DFT results

* Pt2Be in P-3m1: r2SCAN+rVV10 formation energy -0.50 eV/atom
* Na3CuNb2Sb2O12(0001) in R-3: r²SCAN adsorption energy of H2O on a metal or metalloid ion -0.63 eV, adsorption energy of CO on a metal or metalloid ion -0.20 eV, adsorption energy of CO on a metal or metalloid ion less that of H2O 0.43 eV
* Cd4PoSe3 in I-42m: HSE calculated band gap 1.02 eV
* Ti5Al7(001) in C2/m: r²SCAN work function 4.51 eV